DFT results

| crystal | symmetry | case | theory | result | lab value |
|---|---|---|---|---|---|
| V3OF11 | P1 | - | r2SCAN+U+rVV10 | magnetic moment 0.13 μ_B/atom | - |
| monoclinic FLiNaNiO₄P | No. 14 | - | r2SCAN+U | ratio of bulk modulus to shear modulus 1.96; speed of longitudinal sound waves 6.76 km s⁻¹; shear sound velocity 3.73 km s⁻¹; average sound velocity 4.16 km s⁻¹; Debye temperature (Θ_D) 564 K; κ_L,min 1.6 W m⁻¹ K⁻¹ | - |
| orthorhombic Mg₂Rh₂Sc | No. 65 | - | r2SCAN | N(E_F) 0.31 per eV per atom | - |
| tetragonal LaOY₂Zr | No. 123 | - | r2SCAN | CIE L* 82; redness (a*) -2; color parameter b* 4; C* (CIELAB color) 4 | - |
| tetragonal CuGa₂LaPt | No. 129 | - | r2SCAN | cell volume per atom 19.1 Å³ per atom | - |
| tetragonal BiPd₂Ti | No. 123 | - | r2SCAN | λ_dip (reflectance) 750 nm; reflectance R(λ_dip) 55 % | - |
| monoclinic EuI₃O₉ | No. 14 | - | r2SCAN | E above hull 0.0 meV atom⁻¹; atomization energy per atom 3.34 eV/atom; volumetric mass density 5.70 g/cm³; E_form (SOC) -0.910 eV/atom | EuI3O9 (phase not stated): density = 5.65 g/cm³ (calculated X-ray density), formation enthalpy = -308.4 kcal/mol (298 K) |
| Li4RhIrGa2 | P-4m2 | - | r2SCAN | average Li Bader charge 0.84 e; average Rh Bader charge -1.42 e; average Ir Bader charge -1.82 e; average Ga Bader charge -0.06 e | - |
| orthorhombic Cu₄Si₂Sn₂Y₃ | No. 71 | - | r2SCAN | interband ε_2 at 3 eV 15; interband ε_2 at 5 eV 9.4 | - |
| KNaGdNbO5 | P4/nmm | 155Gd Mössbauer spectrum | r2SCAN | Gd Mössbauer isomer shift with respect to a source in SmPd₃ 0.60 mm/s; Gd quadrupole coupling constant 1.62 mm/s; gadolinium electric field gradient (V_zz) 3.68 ×10²¹ V/m²; Gd quadrupolar asymmetry parameter η_Q 0.00 | - |
| monoclinic Ca₈Ga₂Sn | No. 12 | - | r2SCAN | Fermi-level DOS projected onto Ca 3d orbitals (per eV per Ca atom) 0.36; Fermi-level DOS projected onto Ga 4s orbitals (per eV per Ga atom) 0.016; Fermi-level DOS projected onto Ga 4p orbitals (per eV per Ga atom) 0.15; Fermi-level DOS projected onto Sn 5s orbitals (per eV per Sn atom) 0.018; Fermi-level DOS projected onto Sn 5p orbitals (per eV per Sn atom) 0.11 | - |
| tetragonal AlNi₉Ta₂ | No. 123 | - | r2SCAN | plasma energy 2.16 eV; Fermi velocity v_F (rms) 1.81 ×10⁵ m/s; ρλ 22.2 ×10⁻¹⁶ Ω m²; lowest plasma frequency ω_p 1.54 eV; highest plasma frequency ω_p in any direction 2.41 eV; resistivity scaling figure of merit ρλ for the best axis 17.6 ×10⁻¹⁶ Ω m² | - |